DFT results

Crystal & Space group & Functional & Result \\
\hline
intermetallic MgAgSn$_2$ & P4/mmm, no. 123 & PET-OMAD-S (machine-learned potential) & elastic constant C44 7.89 GPa; Poisson's ratio (Hill average) 0.431; longitudinal speed of sound in a polycrystal 3.081 km/s; transverse speed of sound in a polycrystal 1.069 km/s; elastic Debye temperature 129.5 K \\
intermetallic LaZnAl$_3$ & I-4m2, no. 119 & MACE-MPA-0 (machine-learned potential) & elastic constant C44 38.18 GPa; Poisson's ratio (Hill average) 0.274; longitudinal speed of sound in a polycrystal 5.192 km/s; transverse speed of sound in a polycrystal 2.897 km/s; elastic Debye temperature 350.4 K \\
NbWSiC$_3$ & P3m1, no. 156 & PET-OMat-S (machine-learned potential) & elastic constant C44 25.26 GPa; Poisson's ratio (Hill average) 0.376; longitudinal speed of sound in a polycrystal 6.052 km/s; transverse speed of sound in a polycrystal 2.696 km/s; elastic Debye temperature 389.0 K \\
Al6P5Sb & P3m1 & DFT-PBEsol & elastic constant C44 31.82 GPa; Poisson's ratio (Hill average) 0.283; Vickers hardness (empirical estimate) 6.064 GPa; longitudinal speed of sound in a polycrystal 6.891 km/s; transverse speed of sound in a polycrystal 3.793 km/s; elastic Debye temperature 451.0 K \\
TiInSeS & R3m, no. 160 & MACE-MPA-0 (machine-learned potential) & elastic constant C44 9.03 GPa; Poisson's ratio (Hill average) 0.293; longitudinal speed of sound in a polycrystal 3.420 km/s; transverse speed of sound in a polycrystal 1.849 km/s; elastic Debye temperature 220.1 K \\
SrBiPO6 & P312 & MACE-MPA-0 (machine-learned potential) & elastic constant C44 35.95 GPa; Poisson's ratio (Hill average) 0.297; longitudinal speed of sound in a polycrystal 5.206 km/s; transverse speed of sound in a polycrystal 2.798 km/s; elastic Debye temperature 386.8 K \\
SrAl2Te4 & I422 & PET-OMAD-S (machine-learned potential) & elastic constant C44 20.15 GPa; Poisson's ratio (Hill average) 0.232; longitudinal speed of sound in a polycrystal 3.183 km/s; transverse speed of sound in a polycrystal 1.880 km/s; elastic Debye temperature 195.5 K \\
BeZnS2 & P-4m2 & PET-OMat-S+D3(BJ) (machine-learned potential) & elastic constant C44 59.28 GPa; Poisson's ratio (Hill average) 0.276; longitudinal speed of sound in a polycrystal 6.530 km/s; transverse speed of sound in a polycrystal 3.634 km/s; elastic Debye temperature 472.7 K \\
Co$_2$AlSi$_2$ (cobalt aluminum silicide) & P-3m1, no. 164 & PET-OMAD-S (machine-learned potential) & elastic constant C44 83.75 GPa; Poisson's ratio (Hill average) 0.257; longitudinal speed of sound in a polycrystal 7.562 km/s; transverse speed of sound in a polycrystal 4.324 km/s; elastic Debye temperature 624.1 K \\
MoZnSb & I4mm & PET-OMAD-S (machine-learned potential) & elastic constant C44 96.64 GPa; Poisson's ratio (Hill average) 0.264; longitudinal speed of sound in a polycrystal 5.156 km/s; transverse speed of sound in a polycrystal 2.919 km/s; elastic Debye temperature 378.0 K \\
Al2CS & I-42d & MACE-MPA-0 (machine-learned potential) & elastic constant C44 80.96 GPa; Poisson's ratio (Hill average) 0.289; longitudinal speed of sound in a polycrystal 8.431 km/s; transverse speed of sound in a polycrystal 4.593 km/s; elastic Debye temperature 617.4 K \\
YRh2Zn3 & P6/mmm & SevenNet-l3i5 (machine-learned potential) & elastic constant C44 51.72 GPa; Poisson's ratio (Hill average) 0.375; longitudinal speed of sound in a polycrystal 4.665 km/s; transverse speed of sound in a polycrystal 2.087 km/s; elastic Debye temperature 271.2 K \\
ZnTl$_2$SnP$_4$ (zinc thallium tin phosphide) & I-42m, no. 121 & DFT-PBEsol & elastic constant C44 43.62 GPa; highest zone-centre vibration of the computed cell 327.2 cm⁻¹; Poisson's ratio (Hill average) 0.282; longitudinal speed of sound in a polycrystal 4.187 km/s; transverse speed of sound in a polycrystal 2.308 km/s; elastic Debye temperature 263.4 K \\
intermetallic Ag$_5$In & P-62m, no. 189 & MACE-MPA-0 (machine-learned potential) & elastic constant C44 21.18 GPa; Poisson's ratio (Hill average) 0.356; longitudinal speed of sound in a polycrystal 3.211 km/s; transverse speed of sound in a polycrystal 1.518 km/s; elastic Debye temperature 191.7 K \\
LuScV$_2$O$_8$ (lutetium scandium vanadium oxide) & I-4m2, no. 119 & CHGNet 0.3.0 (machine-learned potential) & elastic constant C44 24.44 GPa; Poisson's ratio (Hill average) 0.377; longitudinal speed of sound in a polycrystal 6.094 km/s; transverse speed of sound in a polycrystal 2.707 km/s; elastic Debye temperature 390.3 K \\
Cd$_2$SnS$_4$ (cadmium tin sulfide) & I-42m, no. 121 & PET-OMat-S (machine-learned potential) & elastic constant C44 19.01 GPa; highest zone-centre vibration of the computed cell 330.0 cm⁻¹; Poisson's ratio (Hill average) 0.293; longitudinal speed of sound in a polycrystal 3.195 km/s; transverse speed of sound in a polycrystal 1.728 km/s; elastic Debye temperature 189.6 K \\